DFT results

Ba₃Ca₂Bi₃ (P6₃/mcm, #193) by r2SCAN+rVV10 → magnetic moment on the barium atom 0.07 μB
Zr₄CoCuAs₂ (Pm, #6) by r2SCAN → log-log slope of magnetic moment versus volume 2.93, bulk modulus 140 GPa
Bi₆Ti₃WO₁₈ (P1, #1) by r2SCAN → elastic tensor component C24 -4.1 GPa, elastic tensor component C25 1.8 GPa, elastic tensor component C26 -1.5 GPa, elastic tensor component C34 0.8 GPa, elastic tensor component C35 -1.2 GPa, elastic tensor component C36 -0.9 GPa
BiMn2O6 (P-31m) by r2SCAN+U → magnetic moment 0.00 μB per atom